Calculated properties

HSE run on BN (F-43m), Cu on B's site, charge 0, spin 1, about C2v symmetry, nucleus: N with 3 B at 1.49 to 1.53 Å and 1 Cu at 1.79 Å, 1.79 Å from the atom with the most spin, mean of 2 alike finished: p contribution to the site's PAW-sphere spin magnetisation = 0.100 electrons
HSE run on 2H-AlN, magnesium–calcium defect pair (Mg_Al–Ca_Al), charge 0, spin 1, about Cs symmetry, nucleus: N with 3 Al at 1.92 to 1.94 Å and 1 Ca at 2.22 Å, with the most spin (remark: the ground state is unsure) finished: p contribution to the site's PAW-sphere spin magnetisation = 0.492 electrons